HfPd<sub>2</sub>P<sub>2</sub>(11-20) slab [P-3m1, no. 164], d<sub>slab</sub> = 7.8 Å; GGA-PBEsol; density of states within about 0.2 eV of the Fermi energy 0.556 states/eV per atom
La2IrAu3Ga4 [C222], Pt substituting for Au (5-fold site), 1 in 9; PET-OMAD-S (machine-learned potential); substitutional energy -0.74 eV